DFT results

Task: estimate the r²SCAN+rVV10 result for methoxytrimethylsilane adsorbed on amorphous SiO2 surface with an OH density of 4.1 nm⁻² (cell footprint 1.45 nm²) (remark: one patch of a glass that a learned potential made; the slab has a lower form).
Answer: shortest adsorbate–surface O–H distance (O of the adsorbate, H of the surface) 1.72 Å and sum of the Bader net atomic charges over the adsorbed molecule 0.05 e